Simulation summary

gas-phase reaction Rh(iPr-amd)(cod) + NH3 → Rh(NH2)(cod) + HiPr-amd, cod: 1,5-cyclooctadiene, iPr-amd: N,N'-diisopropylacetamidinato
functional: transition-state theory on r2SCAN-D4//PBE0-D3(BJ)
remark: not checked against measurements; the saddle lies below the separated products; the barrier from the reactants' complex may be much higher
log10 of the reaction frequency per molecule (s⁻¹) in 100 Pa of co-reactant at 200 °C: -4.5
log10 of the reaction frequency per molecule (s⁻¹) in 100 Pa of co-reactant at 300 °C: -1.9
log10 of the reaction frequency per molecule (s⁻¹) in 100 Pa of co-reactant at 400 °C: -0.1

gas-phase reaction P(NEtMe)3 + H2O → P(NEtMe)2(OH) + HNEtMe
functional: transition-state theory on r2SCAN-D4//PBE0-D3(BJ)
remark: not checked against measurements; the barrier from the reactants' complex may be much higher
log10 of the reaction frequency per molecule (s⁻¹) in 100 Pa of co-reactant at 200 °C: -11.4
log10 of the reaction frequency per molecule (s⁻¹) in 100 Pa of co-reactant at 300 °C: -9.1
log10 of the reaction frequency per molecule (s⁻¹) in 100 Pa of co-reactant at 400 °C: -7.5

gas-phase reaction SnF4 + NH3 → SnF3(NH2) + HF
functional: transition-state theory on ωB97M(2)//PBE0-D3(BJ)
remark: not checked against measurements; the saddle lies below the separated products; the reactants first form a complex; the barrier from the reactants' complex may be much higher
log10 of the reaction frequency per molecule (s⁻¹) in 100 Pa of co-reactant at 200 °C: 2.9
log10 of the reaction frequency per molecule (s⁻¹) in 100 Pa of co-reactant at 300 °C: 2.9
log10 of the reaction frequency per molecule (s⁻¹) in 100 Pa of co-reactant at 400 °C: 2.9

gas-phase reaction SeBr2 + NH3 → SeBr(NH2) + HBr
functional: transition-state theory on CCSD(T)//PBE0-D3(BJ)
remark: not checked against measurements; the barrier from the reactants' complex may be much higher
log10 of the reaction frequency per molecule (s⁻¹) in 100 Pa of co-reactant at 200 °C: -1.3
log10 of the reaction frequency per molecule (s⁻¹) in 100 Pa of co-reactant at 300 °C: -0.7
log10 of the reaction frequency per molecule (s⁻¹) in 100 Pa of co-reactant at 400 °C: -0.3

gas-phase reaction Mo(OEt)6 + NH3 → Mo(NH2)(OEt)5 + EtOH
functional: transition-state theory on PBE0-D3(BJ)
remark: not checked against measurements; the barrier from the reactants' complex may be much higher
log10 of the reaction frequency per molecule (s⁻¹) in 100 Pa of co-reactant at 200 °C: -9.1
log10 of the reaction frequency per molecule (s⁻¹) in 100 Pa of co-reactant at 300 °C: -7.3
log10 of the reaction frequency per molecule (s⁻¹) in 100 Pa of co-reactant at 400 °C: -5.9

gas-phase reaction GaMe3 + HF → GaMe2F + CH4
functional: transition-state theory on ωB97M-V//PBE0-D3(BJ)
remark: not checked against measurements; the barrier from the reactants' complex may be much higher
log10 of the reaction frequency per molecule (s⁻¹) in 100 Pa of co-reactant at 200 °C: 1.3
log10 of the reaction frequency per molecule (s⁻¹) in 100 Pa of co-reactant at 300 °C: 1.6
log10 of the reaction frequency per molecule (s⁻¹) in 100 Pa of co-reactant at 400 °C: 1.9

gas-phase reaction HfH4 + NH3 → HfH3(NH2) + H2
functional: transition-state theory on r2SCAN-D4//PBE0-D3(BJ)
remark: not checked against measurements; the reactants first form a complex; the barrier from the reactants' complex may be much higher; at the collision or kT/h limit
log10 of the reaction frequency per molecule (s⁻¹) in 100 Pa of co-reactant at 200 °C: 7.0
log10 of the reaction frequency per molecule (s⁻¹) in 100 Pa of co-reactant at 300 °C: 6.9
log10 of the reaction frequency per molecule (s⁻¹) in 100 Pa of co-reactant at 400 °C: 6.9

gas-phase reaction PH3 + HF → PH2F + H2
functional: transition-state theory on CCSD(T)//PBE0-D3(BJ)
remark: not checked against measurements; the barrier from the reactants' complex may be much higher
log10 of the reaction frequency per molecule (s⁻¹) in 100 Pa of co-reactant at 200 °C: -26.2
log10 of the reaction frequency per molecule (s⁻¹) in 100 Pa of co-reactant at 300 °C: -20.8
log10 of the reaction frequency per molecule (s⁻¹) in 100 Pa of co-reactant at 400 °C: -17.1